At the r2SCAN level, a Ga atom (neighbours O at 1.83, 1.83, 1.84 and 1.86 Å; nearest metal Zn at 3.09 Å; 4.48 Å from the defect) at an O vacancy (charge +1; the missing O was bonded to 3 Ga; nearest metals Ga at 1.8 Å, Ga at 1.8 Å, Ga at 2.4 Å, Ga at 3.3 Å and Zn at 3.4 Å) in a-InGaZnO (In:Ga:Zn = 1:2:1) (remark: a learned potential made the glass; this form is never the stable one in HSE06) shows a site-projected s spin magnetisation (PAW sphere) of 0.001 electrons, a p-projected spin density integrated over the atomic PAW sphere of 0.001 electrons and a net spin of d character in the atom's projector augmented-wave sphere of 0.001 electrons.